Simulation summary

With r2SCAN+SOC, we obtain for Hf<sub>5</sub>Ga<sub>2</sub>C<sub>3</sub> [R-3m] (at a pressure of 8 GPa) a density of states within about 0.2 eV of the Fermi level of 0.216 states/eV per atom. With HSEsol, we obtain for W2IrCo [P4/mmm] a density of states within about 0.2 eV of the Fermi level of 0.327 states/eV per atom, a mean Fermi velocity of 9.003 10⁵ m/s, a shear modulus (Hill average) of 195.6 GPa, a Young's modulus (Hill average) of 496.6 GPa, an elastic constant C11 of 755.5 GPa and an elastic constant C12 of 107.9 GPa. With AM05, we obtain for MgSrF<sub>2</sub> [R-3m] a density of states within about 0.2 eV of the Fermi level of 0.286 states/eV per atom and a mean Fermi velocity of 5.514 10⁵ m/s. Calculations on Cr6PdPtN2 [Fm-3m] with hybrid DFT (HSE06) yield a density of states within about 0.2 eV of the Fermi level of 0.526 states/eV per atom. With LDA (VWN), we obtain for Ag<sub>3</sub>Pd [I4/mmm] (lattice parameters set to Ag<sub>3</sub>Cu values) a density of states within about 0.2 eV of the Fermi level of 0.294 states/eV per atom and a mean Fermi velocity of 10.25 10⁵ m/s. Calculations on TiHfZr<sub>2</sub> [P4/mmm] (lattice parameters set to ScHfZr<sub>2</sub> values) with PBEsol+SOC yield a density of states within about 0.2 eV of the Fermi level of 1.710 states/eV per atom and a mean Fermi velocity of 3.455 10⁵ m/s. With DFT (r2SCAN), we obtain for Hf<sub>4</sub>ZnGeC<sub>2</sub> [P-6m2] (lattice parameters set to Hf<sub>4</sub>AuGeC<sub>2</sub> values) (remark: doubtful: the average over energy may be far from the value at the Fermi level itself, and can even change the other way) a density of states within about 0.2 eV of the Fermi level of 0.376 states/eV per atom. Calculations on Hf2InC MAX phase [P63/mmc] (at 16 GPa) with DFT (LDA) yield a density of states within about 0.2 eV of the Fermi level of 0.242 states/eV per atom. With DFT (PBEsol), we obtain for ZnAu<sub>2</sub>Al [Cm] a density of states within about 0.2 eV of the Fermi level of 0.224 states/eV per atom, a mean Fermi velocity of 10.69 10⁵ m/s, a shear modulus (Hill average) of 31.07 GPa, a Young's modulus (Hill average) of 86.37 GPa, a Drude plasma energy (mean over directions) of 7.099 eV and a resistivity times mean free path, ρλ (mean over directions) of 11.95 10⁻¹⁶ Ω m². Calculations on Ni<sub>4</sub>GeSi [P4mm] with hybrid DFT (HSE06) yield a density of states within about 0.2 eV of the Fermi level of 0.130 states/eV per atom. With DFT (PBEsol), we obtain for TaTi<sub>3</sub>Si<sub>4</sub> [Pmm2] a density of states within about 0.2 eV of the Fermi level of 0.456 states/eV per atom, a shear modulus (Hill average) of 92.72 GPa, a Young's modulus (Hill average) of 232.8 GPa, a Poisson's ratio (Hill average) of 0.255, a longitudinal speed of sound in a polycrystal of 6.790 km/s and a transverse speed of sound in a polycrystal of 3.892 km/s. Calculations on Rh<sub>3</sub>Hg<sub>2</sub>Sb [P-3m1] with DFT (PBEsol) yield a density of states within about 0.2 eV of the Fermi level of 0.718 states/eV per atom.